First-principles data

r2SCAN on r2SCAN+rVV10 geometries predicts that a surface Pt atom (bonded to 9 Pt, and to B of the adsorbate; 0.1 Å above the adsorbate-free surface's top heavy atom; one of 2 alike) beside the adsorbed product of the step BCl3 → BCl2* + Cl* on bare Pt(111) (coverage 0.94 per nm²) (remark: the program warned about the relaxation's electronic state; the product may have lower forms) has a ground-state Bader charge of Pt of -0.18 e and a Bader charge on core-ionised Pt, counting the hole's positive charge of -0.10 e. r2SCAN meta-GGA predicts that vacancy-mediated Pt diffusion in RhSi (Pnma) (Rh-substitutional, in a pair with V_Rh, axes chosen so that c > a > b) has a QTAIM charge of Pt in the ground-state configuration of -1.50 e, a Pt magnetic moment in the lowest-energy configuration of 0 μ_B, a ground-state relaxation volume of -2.9 Å3, a shortest Pt-Si distance in the lowest-energy state of 2.39 Å and a shortest Pt-Rh distance in the lowest-energy state of 2.88 Å.